DFT results

| Compound | Case | Method | Remark | Result |
|---|---|---|---|---|
| α-cristobalite SiO2(101) slab terminated with chlorine at 4.9 atoms/nm² | reaction Cl* + Hf(MeCp)2Me(OMe) → OMe* + Hf(MeCp)2MeCl (Hf(MeCp)2Me(OMe) = methoxo(methyl)bis(methylcyclopentadienyl)hafnium), 1.63 nm² supercell | rev-vdW-DF2//r2SCAN+rVV10 | r2SCAN+rVV10 missed its lab check on barriers; a higher saddle may lie on the way; an unconfirmed saddle | barrier height measured from the adsorbed state 0.91 eV; ETS relative to the separated reactants 0.34 eV |
| clean (0001) facet of Ru | reaction [C4H9S]* + Si(OH)(OtBu)3 → OH* + [C4H9S]Si(OtBu)3 (Si(OH)(OtBu)3 = tris(tert-butoxy)(hydroxy)silane) at a full inhibitor layer of butanethiol (bound by BuSH → C4H9S* + ½ H2; 5.7 per nm²), less one molecule per cell,, 1.57 nm² supercell | r2SCAN+rVV10 | not checked against measurements; a surface atom is drawn up, over an unknown barrier; an inhibitor lifts off the surface, over an unknown barrier; from a constrained structure, not a true saddle | ETS relative to the separated reactants 6.75 eV; barrier height measured from the adsorbed state 7.48 eV |